First-principles data

[r²SCAN] Mg2ZrCrC2N2 in P63/mmc: calculated Eg = 0.00 eV
[r²SCAN] Hf5TaAs3 in Pnnm: B0 = 151 GPa
[r²SCAN] Ti2Ni2In in P4/mbm: shear modulus G = 73 GPa, Young's modulus of elasticity = 188 GPa
[r²SCAN+rVV10] Mg3WP4 in Pmn2_1: calculated density = 3.35 g/cm^3, energy above the lowest-energy combination of other phases = 309 meV/atom, E_coh = 3.86 eV atom⁻¹
[r²SCAN with independent particles and HSE06's gap, at 589 nm] BaRuF5 in P2_12_12_1, gap: HSE06, wavelength: 589, thickness: 500: n at 589 nm (for ħω < direct Eg) = 1.78, Δn at 589 nm (for hν < direct Eg) = 0.112
[r²SCAN+rVV10] Cu3VS3 in Cmm2: calculated density = 4.53 g/cm^3, energy above the lowest-energy combination of other phases = 111 meV/atom, E_coh = 4.35 eV atom⁻¹, density of states at the Fermi level = 0.11 per eV per atom
[r²SCAN] La2MnN2 in I4/mmm: maximum magnetic moment on an individual atom = 3.13 μB, net magnetization = 0.00 T, unsigned degree of spin polarisation at EF = 0.00 %, energy gain of the FM state over the most stable alternative spin configuration = -12 meV per magnetic atom
[r²SCAN] MnCoRhAs(110) surface in F-43m: vacuum work function = 4.44 eV
[r²SCAN+rVV10, at 300 K with vibrations] KAsTeO6 in P312: vibrationally corrected r²SCAN volume at 300 K = 14.57 A^3/atom
[r²SCAN] ScFe2P in Fm-3m: calculated density = 6.73 g/cm^3, energy above the lowest-energy combination of other phases = 635 meV/atom, E_coh = 4.40 eV atom⁻¹
[HSE06] Li2BeGeO4 in Pc: calculated Eg = 6.63 eV
[r²SCAN+rVV10] Zn2BeSe3 in P3_1: calculated density = 5.08 g/cm^3, energy above the lowest-energy combination of other phases = 12 meV/atom, E_coh = 3.40 eV atom⁻¹
[r²SCAN] Mn3Ir in I4/mmm: formation enthalpy = -0.35 eV atom⁻¹
[r²SCAN] La2YCuO5 in C2/m: calculated density = 5.57 g/cm^3, energy above the lowest-energy combination of other phases = 98 meV/atom, E_coh = 6.46 eV atom⁻¹
[r²SCAN] YV6W in I4/mmm: maximum magnetic moment on an individual atom = 1.56 μB, net magnetization = 0.00 T, unsigned degree of spin polarisation at EF = 0.00 %, energy gain of the FM state over the most stable alternative spin configuration = -55 meV per magnetic atom
[r²SCAN+U+rVV10] Mn2Sn2O5 in P-1: calculated density = 5.77 g/cm^3, energy above the lowest-energy combination of other phases = 36 meV/atom